crystal	system	method	remark	net impact-induced energy change after slab relaxation, counting departed species at rest and taking the unimpacted slab plus free projectile as zero [eV]
β-Si3N4(0001) with 6.0 NH2 and 6.0 NH per nm², after 6.0 exchanges per nm² of NH2 for Cl	one impact of a neutral 50 eV Ar atom, incident along the normal, aimed at a point 0.1 Å from the highest Si atom, on a line that passes 1.00 Å from Cl 1.7 Å above the top and 0.10 Å from Si 0.1 Å below the top, slab at 0 K	r2SCAN	not checked against measurements; an atom too slow to escape was removed all the same; one trajectory, not a mean	9.62